{"compound": "Ba2MgMoO6", "space_group": "Fm-3m", "system": "Au substituting for Mg, 1 in 4", "method": "r2SCAN meta-GGA", "remark": "doubtful", "net spin magnetisation per cell [μ_B]": 0.999, "maximum site-projected spin moment [μ_B]": 0.524}